At the DFT-PBE level, Cu-site Li in CuAl5 (No. 65) (1 out of 6) shows a DOS near EF (about ±0.4 eV) of 0.350 states/eV per atom.

At the DFT-PBEsol level, a (110)-oriented film of AuGaAl (approx. thickness 11 Å, In instead of the outermost Al) shows a ⟨dNN⟩ of 2.572 Å, a thickness between the outermost atoms of 9.193 Å and a separation between a replacement atom and the closest atom in the rest of the thin film of 2.692 Å.

At the PBE0@PBE level, BeSO4 (I-4) shows a computed largest eigenvalue gap in the neighborhood of the Fermi level of 9.803 eV and a computed occupied-unoccupied gap of 9.803 eV.

At the DFT-PBEsol level, Sn3Ge (No. 122) shows a DOS near EF (about ±0.4 eV) of 0.475 states/eV per atom and a ΔE_mix vs. I41/amd Sn and I41/amd Ge of 14.54 meV/atom.

According to DFT (LDA), Sb-site Si (site 2 of 2) in In4NSb3 (No. 38) (Si doping level: 16.7%) has an a of 4.057 Å, a unit-cell parameter b of 8.549 Å, a c lattice constant of 12.43 Å, an average of the 4 shortest interatomic distances from the doping site of 2.560 Å and a change in average atomic volume of -3.691 %.

At the DFT-PBEsol level, a neutral Sn vacancy defect in Ge5Sn (No. 10) (24-atom simulation cell) shows an average outward relaxation of the first-neighbor shell around the defect of -0.279 Å and a displacement d_max of the most displaced host atom of 0.415 Å.

At the DFT-PBE level, ScNbB2 (No. 31) shows a DOS near EF (about ±0.4 eV) of 0.550 states/eV per atom.

At the DFT-PBEsol level, a neutral O interstitial in Sn3Si4 (No. 8) (42-atom simulation cell) shows a DOS near EF (about ±0.4 eV) of 0.169 states/eV per atom.

At the PBE+D3(BJ) level, NbWSe2S2 (No. 6) shows an avg. distance from Se to its 3 NNs of 2.563 Å.

According to DFT-HSE06, a (11-20)-oriented surface of ScInAl2N4 (No. 156) (5.0 Å slab) has a computed band gap of 2.24 eV.

At the DFT-r2SCAN level, the (010) surface of GaAlS3 (Cc) (9.6 Å film) shows an E_vac − E_CBM of 4.19 eV.

According to DFT-PBE, Mo-site Ti in WMoN2 (No. 194) (1 out of 8) has an a of 2.863 Å, a c lattice constant of 11.45 Å, an average of the 6 shortest interatomic distances from the doping site of 2.216 Å and a change in average atomic volume of -0.275 %.